Formula  Case  Functional  Remark  Segregation energy from a substitutional site in bulk Ru (negative if bound) (most stable site) [eV]
cobalt at the Σ13 (31-40)[0001] symmetric tilt boundary of hexagonal close-packed Ru  1 solute atom per 0.83 nm²  RPBE  the same calculation in r2SCAN missed its lab check  -0.45